Simulation summary

[PBEsol] TiN in Fm-3m, adsorbed atomic Cl on the (100) surface, unreconstructed, with the step along [010], on the vicinal (501) surface with terraces 10.5 Å wide, one Cl per 8.4 Å of step, with Cl at the step, bonded to 1 Ti of the step's edge and 1 Ti of the step's foot (remark: converged only to about 0.04 eV): work-function shift Δφ with respect to the clean surface = 0.57 eV
[transition-state theory on HSE06-D3(BJ)//r²SCAN+rVV10] OH-terminated α-cristobalite SiO2(101) with 4.9 OH nm⁻² as single silanols, reaction O-H* + SiI4 → O-SiI3* + HI (first ligand exchange), 1.63 nm² supercell (remark: r2SCAN+rVV10 missed its lab check on barriers): common logarithm of the rate coefficient in s⁻¹ for reaction from the adsorbed state at T = 300 °C = 2.3, common logarithm of the rate coefficient in s⁻¹ for reaction from the adsorbed state at T = 400 °C = 3.7
[rev-vdW-DF2] HCOOH* → HCOO* + H* on acac-precovered Ru(10-15) (1.8 acac/nm²), 1.69 nm² cell, acac: acetylacetonate (remark: this method missed its lab check on clean surfaces' barriers; the barrier may be far too high, as the path may not begin at the reactant's lowest pose; any barrier to entering the layer is left out): ETS relative to the gas-phase reactant = -1.12 eV
[HSE06] ordered Hf0.5Zr0.5O2 in Pc, W atom occupying a Hf lattice site paired with a C atom occupying an O lattice site, polar orthorhombic phase, Hf and Zr in alternate (001) planes, charge -1, spin 1/2, on the O site with 1 Hf and 2 Zr at a mean 2.11 Å, about C1 symmetry, nucleus: Zr with 6 O at 2.10 to 2.28 Å and 1 C at 2.15 Å, 3.53 Å from the atom with the most spin: Voronoi spin population of the atom = -0.008 electrons, s contribution to the site's PAW-sphere spin magnetisation = -0.002 electrons, l = 1 component of the spin population in the atom's PAW sphere = -0.001 electrons, Nd↑ − Nd↓ in the atom's PAW sphere = -0.005 electrons
[PBEsol on HSE06 geometries] beta-Ga2O3 in C2/m, Ca on Ga's site next to F on O's site, charge +1, spin 1/2, on the O site with 3 Ga at a mean 1.91 Å and the Ga site with 6 O at a mean 2.00 Å, about C1 symmetry, nucleus: F with 2 Ga at 1.90 to 2.18 Å and 1 Ca at 2.24 Å, part of the defect, 3.58 Å from the atom with the most spin (remark: in a test radical the isotropic part was over 25% off the all-electron value): isotropic ¹⁹F hyperfine coupling constant = -0.39 MHz, anisotropic hf coupling A_aniso of ¹⁹F (A∥ = A_iso + 2A_aniso) = 0.68 MHz
[RPBE//rev-vdW-DF2] reaction Rh(MeCp)(chd)* → Rh(MeCp)* + chd* on Rh(211) precovered with 1.7 (MeCp) per nm², 1.78 nm² cell, chd: 1,3-cyclohexadiene (remark: the layer has a lower arrangement that the search missed; DFT didn't follow the whole path; the clean surface's value is doubtful; it binds differently on the clean surface): transition-state energy relative to that on the clean surface, both referenced to the gas phase = 2.73 eV
[HSE06] O vacancy plus H close to the interface between SiO2 and a polar face of GaN, 5.8 Å inside the a-SiO2 layer, measured from interface 1 with the Ga-face (0001) of GaN (remark: one site in one model; a metastable level; this method missed its lab check): defect transition level (0/-1) above EV of GaN = 2.66 eV
[r²SCAN] ZnSe in F-43m, under [111] uniaxial tensile stress: σ_true at 13.6% tensile strain = 10.3 GPa, σ_true at 15% tensile strain = 10.1 GPa, σ_true at 17.5% tensile strain = 8.68 GPa
[HSE06] wurtzite GaN in P63mc, Mn on Ga's site next to a vacancy of Ga, charge +2, spin 5/2, about Cs symmetry, nucleus: Ga with 4 N at 1.93 to 1.95 Å, 6.11 Å from the atom with the most spin, mean of 2 alike (remark: a state with opposed spins is lower; the ground state is unsure; the isotropic part lacks core polarization): smallest-magnitude principal value of the ⁶⁹Ga hyperfine tensor = -19.9 MHz, ⁶⁹Ga A-tensor eigenvalue of intermediate magnitude = -20.3 MHz, largest-magnitude principal value of the ⁶⁹Ga hyperfine tensor = -20.7 MHz
[r²SCAN] amorphous gallium-zinc oxide (5:1 Ga:Zn), Ga atom (bonded to 4 O; 3.91 Å from the defect) (the lower in shift of 2 such) at interstitial H (charge -1; as H on metal; nearest metals Ga at 1.6 Å, Ga at 1.7 Å, Ga at 2.8 Å, Ga at 3.0 Å and Ga at 3.1 Å) (remark: not checked against measurements; a learned potential made the glass; usually not the lowest form at this charge; without the cell's charged background, about 0.2 eV higher per unit of positive charge; with the core hole its sign may differ): initial-state chemical shift of the Ga 1s binding energy from its mean in the defect-free film = -0.04 eV, initial-state Ga 1s core-level binding energy shift relative to the same atom in the defect-free structure = -0.24 eV
[optB88-vdW on rev-vdW-DF2 geometries] bare RuAl(110), ordered monolayer of the carboxylic acid C9H18O2 (R-COOH → RCOO* + ½ H2, R = octyl) (remark: this kind of calculation missed its lab check; r2SCAN+rVV10's magnetism here may be an artefact): optimal packing density among 3.19, 3.99 and 5.32 (lowest energy per molecule) = 5.32 molecules/nm²
[r²SCAN+rVV10] As2Se3 (amorphous), reaction As-Se + HCl → As-Cl + H-Se of one molecule with one As-Se bond, at one 2.43 Å bond picked for a low transition state and for a low product, with the attacked As bonded to 3 Se, and the leaving Se to 2 As at an angle of 88° to the bond, at the transition state (remark: a learned potential made the glass; the highest of 2 saddles; a higher saddle may lie on the way): atoms-in-molecules (AIM) charge on the As undergoing attack = 0.63 e, net Bader charge on the departing Se = -0.16 e, Bader charge on the Cl atom of the molecule = -0.63 e, Bader charge of the transferred hydrogen = 0.12 e
[DD-PBE0 on HSE06 geometries] wurtzite AlN in P63mc, B on Al's site next to interstitial N, charge +2, spin 1/2, about Cs symmetry, nucleus: Al with 4 N at 1.85 to 1.90 Å, 2.6 Å from the atom with the most spin (remark: the isotropic part lacks core polarization): a_iso(²⁷Al) = -3.27 MHz, ²⁷Al dipolar hyperfine coupling b (A∥ = a_iso + 2b) = 0.61 MHz
[r²SCAN] RhSi in Pnma, Re atom occupying a Si lattice site, chemical potentials bounded by the elemental phases or spontaneous vacancy formation, competing compounds not considered (remark: not checked against measurements): heat of solution of bulk rhenium at the Rh-rich limit = 2.58 eV, heat of solution of bulk rhenium at the Si-rich limit = 4.27 eV
[G0W0@ωB97X-D3(BJ)//ωB97X-D3(BJ)] gaseous SnH(NMe2), name: (dimethylamido)hydridotin (remark: not checked against measurements): EB of occupied level 2 (numbered from the HOMO, degenerate levels grouped) = 8.6 eV, EB of occupied level 3 (numbered from the HOMO, degenerate levels grouped) = 11.2 eV, EB of occupied level 4 (numbered from the HOMO, degenerate levels grouped) = 13.1 eV, EB of occupied level 5 (numbered from the HOMO, degenerate levels grouped) = 13.8 eV, EB of occupied level 6 (numbered from the HOMO, degenerate levels grouped) = 14.1 eV, EB of occupied level 7 (numbered from the HOMO, degenerate levels grouped) = 15.1 eV
[harmonic transition-state theory on rev-vdW-DF2] the reaction SiHCl3* → SiHCl2* + Cl* on Si-terminated tetragonal WSi2(112) precovered with 14.5 F per nm², 1.24 nm² cell (remark: this method missed its lab check on clean surfaces' barriers; the layer has a lower arrangement that the search missed; the surface itself rearranges; counts from the reactant's rearranged layer; the top may be too high, as its layer is in a higher form than the reactant's; may include a further rebuilding of the surface; only an estimate, as no saddle converged): log10 of the reactive sticking probability at 300 °C, assuming no blocking by the layer = -20.5
[r²SCAN ΔSCF on r²SCAN+rVV10 geometries] p(2×2) asymmetric-dimer reconstruction of clean Si(100), C atom (in C8H21N2Si; bonded to 3 H and C; one of 6 alike) of reacted SiH2(NHtBu)2 (split into C8H21N2Si (on Si) and H (on Si)), surface concentration Γ = 0.42 nm⁻² (remark: its lab check passed, but had no case like this; other products may be lower): C 1s BE (vs. E_vac of the adsorbate-free surface, one-point calibration to experiment) = 289.98 eV
[r²SCAN] amorphous In-Zn oxide (In:Zn = 5:1), O atom (bonded to 2 In and 1 Zn; to 3 In and 1 Zn without the defect; 3.16 Å from the defect) at interstitial H (charge -1; as H on metal; nearest metals In at 1.8 Å, Zn at 1.9 Å, In at 2.8 Å, Zn at 2.9 Å and In at 2.9 Å) (remark: such values missed their lab check; a learned potential made the glass; usually not the lowest form at this charge): ¹⁷O quadrupolar coupling constant C_Q = 3.55 MHz, EFG asymmetry parameter η = 0.84
[PBE0-D3(BJ)//ωB97X-D3(BJ)] the reactant complex of the gas-phase abstraction Rh(EtCp)(cod) + OH → Rh(cyclo[C(CHCH3)CHCHCHCH])(cod) + H2O, doublet; cod: 1,5-cyclooctadiene (remark: not checked against measurements): 298 K enthalpy referenced to the isolated reactants = -57.9 kJ/mol
[LC-ωPBE] HfO2/SiO2 on Si(110), Si dangling bond (backed by three Si, a centre of the Pb family) near the interface, 0.8 Å into the Si from interface 4, the lower (110) face of Si against SiO2, total charge 0, reaction: Si• + H2 → Si-H + H (remark: one path at one site in one model; the released atom ends up bonded, not free; the same calculation in HSE06 missed its lab check): initial-state energy relative to the isolated neutral dangling bond and gas-phase H2 = 0.33 eV, ETS relative to neutral DB + H2(g) = 1.26 eV, EFS − E(DB⁰) − E(H2, gas) = 0.23 eV
[HSE06] A-type La2O3, H at an interstitial site paired with a Sr atom occupying a La lattice site, lowest-energy structure taken separately for each charge (remark: the pair may not be bound; not checked against measurements): trace of the relaxation volume tensor for q = -2, EF at the VBM = 7.6 Å³, relaxation volume of the defect with charge -2, electron chemical potential at the CBM = 6.0 Å³, sensitivity of the defect formation energy to biaxial tensile strain in the (001) plane, charge state -2, electron chemical potential at the VBM = -156 meV/%, lowest slope of formation energy vs. tensile strain among defect orientations, uniaxial stress along [100], charge -2, Fermi level at the valence band maximum = -30 meV/%, max ∂E_form/∂ε for [100] uniaxial stress, tension positive, maximum taken over orientations, charge state q = -2, εF = VBM = -19 meV/%
[r²SCAN-D4//ωB97X-D3(BJ)] reactant complex of the gas-phase abstraction Ti(N(CH3)2)3Cp + OH → Ti(CH3NCH2)(N(CH3)2)2Cp + H2O, doublet state (remark: not checked against measurements): 298 K enthalpy referenced to the isolated reactants = -182.4 kJ/mol
[r²SCAN-D4//ωB97X-D3(BJ)] gaseous W(CO)4(NMe3), name: tetracarbonyl(trimethylamine)tungsten (remark: not checked against measurements): vertical ionisation energy (VIE) = 7.42 eV, adiabatic ionization energy (rearranged cation) = 7.25 eV, vertical EA = 0.93 eV, AEA = 1.42 eV, E(neutral) − E(anion) at the anion's equilibrium geometry = 1.69 eV
[r²SCAN] amorphous indium-zinc oxide (1:2 In:Zn), O atom (bonded to 1 In and 3 Zn; 2.72 Å from the defect) at an O vacancy holding two H (charge 0; as two H on metals; the missing O was bonded to 1 In and 3 Zn; nearest metals Zn at 1.9 Å, Zn at 2.0 Å, In at 2.1 Å, Zn at 2.7 Å and Zn at 2.9 Å) (remark: not checked against measurements; a learned potential made the glass; with the core hole its sign may differ): initial-state chemical shift of the O 1s binding energy from its mean in the defect-free film = -0.38 eV, initial-state O 1s core-level binding energy shift relative to the same atom in the defect-free structure = -0.50 eV